RbKMg2BiSb [Aem2] by DFT (PBEsol) → relative energy E_rel (reference: Imm2 ordering) -0.189 meV per atom
KPH [P1] by DFT (r2SCAN) (remark: doubtful: two programs disagree under PBEsol) → harmonic mean of the directional hole effective masses 2.031 mₑ
VScO3 [P63/mmc] by DFT (r2SCAN) → mean atomic volume 11.7 Å³ per atom
Y2FeAu [P4/mmm] by DFT (PBEsol) → unit-cell edge length a 3.406 Å, cell parameter along the c axis 6.989 Å, D_calc 8.819 g/cc, mean nearest-neighbor separation 2.938 Å, shortest center-to-vertex distance in the Au coordination polyhedron 3.057 Å, maximum first-shell bond length around gold 3.494 Å
PdB [I41/amd] by MACE-MPA-0 (machine-learned potential) (remark: doubtful: the cell is unstable against strain in DFT) → G_VRH 51.79 GPa, E_Hill 143.7 GPa, C11 251.1 GPa, C12 163.9 GPa, C13 196.2 GPa, C33 346.9 GPa
RuMn [P4/mmm] by rMS-RPBEl → DOS near E_F (about ±0.4 eV) 1.128 states/eV per atom, largest atomic spin magnetic moment 2.430 μB
GaAl4As4Sb [Imm2], -0.75% biaxial strain in the (001) plane by DFT (r2SCAN) → strain energy per atom 0.998 meV per atom, avg. in-plane stress (+ = tension) -0.876 GPa
MnOs6Ga6 [Immm] by PET-OMat-S (machine-learned potential) (remark: doubtful: it relaxed to a cell whose proportions differ from the given one's by over 8%) → G_VRH 47.49 GPa, E_Hill 130.3 GPa, Poisson's ratio (Voigt–Reuss–Hill average) 0.372, polycrystalline longitudinal sound velocity 4.263 km s⁻¹, polycrystalline transverse sound velocity 1.923 km s⁻¹, Debye temperature from elastic constants 255.9 K
Mg2WMo [P4mm] by WC → mean atomic volume 18.1 Å³ per atom
ScCuGe [P63/mmc] by DFT (PBEsol) → D_calc 6.249 g/cc, mean nearest-neighbor separation 2.545 Å, unit-cell edge length a 4.111 Å, cell parameter along the c axis 6.576 Å, avg. NN distance at the Sc site (14 neighbors) 2.945 Å
ZnWSe4 [P21212] by DFT (PBEsol) → D_calc 7.109 g/cc, mean nearest-neighbor separation 2.432 Å
NaHg2GaS4 [I-42m] by MACE-MPA-0+D3(BJ) (machine-learned potential) → mean atomic volume 24.2 Å³ per atom